How well do first-principles methods describe K6MgO4 (P63mc)?

Lattice constant c
- calculated, DFT-r2SCAN: 6.581 Å
- lab: 6.58 Å (hexagonal, single crystal)

Lattice constant a
- calculated, DFT-r2SCAN: 8.453 Å
- lab: 8.47 Å (hexagonal, single crystal)